Simulation summary

Formula  Theory  Remark  Result
hexagonal K3As(10-11)/cubic CrN(100) heterojunction  r2SCAN+rVV10 with HSE06 band edges  -  ΔE_v (K3As relative to CrN) 0.880 eV; ΔE_c (K3As relative to CrN) -0.00966 eV
Fm-3m Li2O(111) on I-42d CuInS2(101)  r2SCAN+rVV10 with HSE06 band edges  -  ΔE_v (Li2O relative to CuInS2) -0.878 eV; ΔE_c (Li2O relative to CuInS2) 4.60 eV
tetragonal Pr2O2Te(103)/rhombohedral RbLuSe2(10-14) heterojunction  r2SCAN+rVV10 with HSE06 band edges  4f levels left out  ΔE_v (Pr2O2Te relative to RbLuSe2) 0.447 eV; ΔE_c (Pr2O2Te relative to RbLuSe2) 0.0393 eV
I41/a BaMoO4(101) on I4/mmm Bi2O2Se(112)  r2SCAN+rVV10 with HSE06 band edges  -  ΔE_v (BaMoO4 relative to Bi2O2Se) -2.67 eV; ΔE_c (BaMoO4 relative to Bi2O2Se) 1.91 eV
cubic MnSe(100)/tetragonal CdZnTe2(100) [zincblende (110)] heterojunction  r2SCAN+rVV10 with HSE06 band edges  -  ΔE_v (MnSe relative to CdZnTe2) 0.241 eV; ΔE_c (MnSe relative to CdZnTe2) 0.909 eV
tetragonal Ba2PbO4(110)/cubic KHgF3(100) heterojunction, lattice match 4  r2SCAN+rVV10 with HSE06 band edges  -  ΔE_v (Ba2PbO4 relative to KHgF3) 0.765 eV; ΔE_c (Ba2PbO4 relative to KHgF3) 1.01 eV
hexagonal Sc2O2S(0001)/trigonal SnSe2(0001) heterojunction  r2SCAN+rVV10 with HSE06 band edges  -  ΔE_v (Sc2O2S relative to SnSe2) 0.249 eV; ΔE_c (Sc2O2S relative to SnSe2) 2.22 eV
F-43m CdS(110) on Ia-3 Dy2O3(110)  r2SCAN+rVV10 with HSE06 band edges  4f levels left out  ΔE_v (CdS relative to Dy2O3) 1.01 eV; ΔE_c (CdS relative to Dy2O3) -2.37 eV
tetragonal AlInP2(100) [zincblende (110)]/cubic SrZrO3(100) heterojunction, lattice match 3  r2SCAN+rVV10 with HSE06 band edges  -  ΔE_v (AlInP2 relative to SrZrO3) 2.00 eV; ΔE_c (AlInP2 relative to SrZrO3) -0.666 eV
rhombohedral MoS2(0001)/tetragonal Ga2AsP(112) [zincblende (110)] heterojunction  r2SCAN+rVV10 with HSE06 band edges  -  ΔE_v (MoS2 relative to Ga2AsP) -0.215 eV; ΔE_c (MoS2 relative to Ga2AsP) -0.564 eV
orthorhombic Rb2PtS2(011)/cubic NaCl(100) heterojunction, lattice match 3  r2SCAN+rVV10 with HSE06 band edges  -  ΔE_v (Rb2PtS2 relative to NaCl) 3.40 eV; ΔE_c (Rb2PtS2 relative to NaCl) -0.871 eV
rhombohedral Ge4As2Te7(0001)/trigonal CaMg2Sb2(0001) heterojunction  r2SCAN+rVV10 with HSE06 band edges  -  ΔE_v (Ge4As2Te7 relative to CaMg2Sb2) -0.332 eV; ΔE_c (Ge4As2Te7 relative to CaMg2Sb2) -1.34 eV